## Rb₆Zr₃S₂F₁₆ (space group P1), closely spaced dopants
r2SCAN results
calculated widest gap near the Fermi level: 3.034 eV
calculated gap between filled and empty levels: 3.034 eV

## lanthanum stannate pyrochlore, Hf dopant on a Sn site, 1 out of 8
DD-r²SCANH results
calculated widest gap near the Fermi level: 5.681 eV
calculated gap between filled and empty levels: 5.681 eV
lab value: undoped La2Sn2O7 (pyrochlore, Fd-3m): band gap = 4.5 eV

## ordered Sr₀.₅Ca₀.₅HfO₃ (space group Imm2), Nb dopant on a Hf site, 1 out of 6
PBEsol results
calculated widest gap near the Fermi level: 3.264 eV
calculated gap between filled and empty levels: 0.000 eV

## zinc-blende cadmium(II) telluride (space group F4̄3m), Sr dopant on a Cd site, 1 out of 16
r2SCAN results
calculated widest gap near the Fermi level: 1.223 eV
calculated gap between filled and empty levels: 1.223 eV
lab value: undoped CdTe (F-43m): band gap = 1.56 eV (0 K)

## ordered Cd₀.₅Hg₀.₅S₀.₅Se₀.₅ (space group P3m1)
HSE06 results
calculated widest gap near the Fermi level: 0.492 eV
calculated gap between filled and empty levels: 0.492 eV

## gallium aluminum phosphide Ga₆AlP₇ (space group Imm2), Si dopant on a P site (site 4 of 4), 1 out of 14
HSE06 results
calculated widest gap near the Fermi level: 1.506 eV
calculated gap between filled and empty levels: 0.000 eV

## In₄GaB₂As₇ (space group Imm2)
HSE06 results
calculated widest gap near the Fermi level: 0.431 eV
calculated gap between filled and empty levels: 0.431 eV

## MgGeAs2 (space group I-42d), Co substituting for Mg, 1 in 8
HSE06 results
calculated widest gap near the Fermi level: 1.417 eV
calculated gap between filled and empty levels: 1.417 eV
net spin moment of the cell: 3 μB
largest spin moment on one atom: 2.548 μB

## In₆As₅Sb (space group C2)
HISS results
calculated widest gap near the Fermi level: 0.554 eV
calculated gap between filled and empty levels: 0.554 eV

## mazorite (Ba₃P₂O₈), Sc dopant on a Ba site (6-fold site), 8.33% Sc doping
PBE0-1/3 results
remark: doubtful: the cells may differ in a second way, such as a distortion that only some of them made, so their differences needn't come from the stated change
calculated widest gap near the Fermi level: 4.512 eV
calculated gap between filled and empty levels: 4.197 eV
largest spin moment on one atom: 0.753 μB

## ferroelectric lithium metaniobate (space group R3c), Ga dopant on a Li site, 1 out of 8
r²SCAN+D3(BJ) results
remark: doubtful: the moment doesn't fit the electron count, so bands are partly filled on this k-mesh
calculated widest gap near the Fermi level: 3.494 eV
calculated gap between filled and empty levels: 0.000 eV
lab value: undoped LiNbO3 (ferroelectric, R3c): optical gap = 3.78 eV (direct, optical absorption)

## rubidium thorium tin sulfide Rb₂ThSnS₄ (space group P2/m)
r²SCAN+rVV10 results
calculated widest gap near the Fermi level: 1.550 eV
calculated gap between filled and empty levels: 1.550 eV